(010)-oriented orthorhombic PtSi surface, film thickness 5.4 Å / RPBE (remark: doubtful) / density of states within about 0.2 eV of the Fermi level 0.405 states/eV per atom
ThRu3B2 (No. 191), Va_Ru^{0}, 36-site supercell / r2SCAN+D3(BJ)-ATM / density of states within about 0.4 eV of the Fermi level 0.594 states/eV per atom